AlAs3In3Sb [Amm2] by DFT-r2SCAN → calculated density 5.207 g/cm3, avg. NN distance r_NN 2.576 angstrom, a 4.342 angstrom, b 8.638 angstrom, c 12.21 angstrom, mean interatomic distance between antimony and its 4 nearest neighbouring atoms 2.727 angstrom
Mo3Se6Te2W [Cm], point defect P_Se (site 1 of 3), site fraction 1/12 by r²SCAN+rVV10 → ΔE_sub 1.3 eV
Hf2S8SnV [P2/m], two-dimensional (2D) nanosheet, 2 layers thick by HISS → calculated band gap 1.3 eV
Cl6IrMgRb [P312], (11-20) slab, t_film = 9.4 Å by DFT-r2SCAN → electron affinity χ 5.2 eV
Ga3In, (100)-oriented slab, ~8 Å thick ({110} of the parent tetragonal lattice), outermost Ga replaced by Sn by DFT-PBEsol → E_vac − E_F 4.2 eV
AuBaS3Sc [P21/m], (010) slab, t_film = 9.8 Å by r²SCAN+rVV10 → electron affinity χ 3.8 eV
Ag6BaSr2 [P6/mmm], point defect Li_Ag, site fraction 1/18 by DFT-PBEsol → ΔE_sub 0.2 eV
Ca4Ga2Al [R-3m], (10-11) surface, 8.7 Å film by MS0 → DOS within ~0.2 eV of E_F 1.138 states/eV per atom
Au2KRb [Amm2] by PET-MAD-S 1.6 (machine-learned potential) → wavenumber of the lowest-lying optical phonon at the Brillouin zone centre (negative if imaginary) 44.80 cm^-1
MnMo2V6 [C2/m], (010) slab, t_film = 6.4 Å by DFT-PBEsol → DOS within ~0.2 eV of E_F 1.240 states/eV per atom
Br6CsGeSb [P312] by DFT-r2SCAN → incompressibility 12 GPa
Cd2HgTe4Zn [P1] by DFT-HSE06 → calculated band gap 1.1 eV
CaLaFe2O6 [R32] by r²SCAN+rVV10 → DOS within ~0.4 eV of E_F 0.225 states/eV per atom, spin polarization near E_F -2.14 %, max. atomic spin moment m_s 3.602 μ_B
Se2SnTa [P-6m2], (11-20) slab, t_film = 8.5 Å by r²SCAN-L (remark: doubtful: it includes the strain energy of another functional's geometry) → specific surface energy 0.8 J/m^2
Cu2HgSiSe2Te2 [Fmm2], neutral Si vacancy, 32-atom cell, from the pure elements by DFT-r2SCAN → defect formation enthalpy ΔH_f 1.9 eV
Ge4Ta2TiZr3 [Amm2] by PET-OMat-S (machine-learned potential) → isotropic shear modulus μ (Hill approximation) 82.66 GPa, E_VRH 207.9 GPa, Ti2TaGe2–Zr2TaGe2 mixing energy (P4/mbm endmembers as reference) 14.46 meV/atom, Poisson's ratio ν_H in the Hill approximation 0.258, longitudinal wave velocity of the polycrystalline aggregate 5.313 km s⁻¹, polycrystalline transverse sound velocity 3.036 km s⁻¹